DFT results

Al2O3 on InGa3Zn2O8 (both amorphous), O atom (bonded to 1 Al at 1.78 Å, 1 Ga at 1.88 Å and 1 In at 2.23 Å; 2.0 Å from the defect's centre; 0.5 Å into the amorphous InGa3Zn2O8 from the interface) at an O vacancy (charge 0; 0.2 Å into the amorphous InGa3Zn2O8 from the interface) in a stack / HSE06 ΔSCF (remark: atoms' shifts narrowly missed their lab check; one small model of the interface) / O 1s BE shift vs. the same atom without the defect -0.50 eV
amorphous Ga2O3, Ga atom (neighbours O at 1.83, 1.84, 1.88 and 1.91 Å; nearest metal Ga at 3.06 Å; 2.39 Å from the defect) at interstitial H (charge +1; as a hydroxyl; nearest metals Ga at 2.3 Å, Ga at 2.4 Å, Ga at 2.7 Å, Ga at 2.7 Å and Ga at 3.0 Å) / HSE06 on r2SCAN geometries (remark: such values missed their lab check; a learned potential made the glass) / ⁷¹Ga C_Q 21.0 MHz / asymmetry parameter η of the electric field gradient tensor 0.20
Al(CH3)2Cl adsorbed on Al-terminated θ-CuAl2(001) precovered with 1.1 iPr-amd per nm², 1.83 nm² cell, iPr-amd: N,N'-diisopropylacetamidinate / optB88-vdW//rev-vdW-DF2 (remark: the same calculation in rev-vdW-DF2 missed its lab check on clean surfaces) / binding energy to the surface (negative if bound) -1.49 eV
Hf(HN(CH3)2)(N(CH3)2)3N adsorbed on Hf/N-terminated HfN(100) / rev-vdW-DF2 (remark: this method missed its lab check) / E_form using solid Hf and CH4, NH3 and H2 gases as references 1.36 eV